At the Stillinger-Weber (force field) level, Zn5S2SeTe2 in I-4m2 shows a G_VRH of 33.15 GPa, a Hill-averaged Young's modulus of 88.13 GPa, a C11 of 153.9 GPa, a C12 of 56.81 GPa, a C13 of 65.51 GPa and a C33 of 102.5 GPa.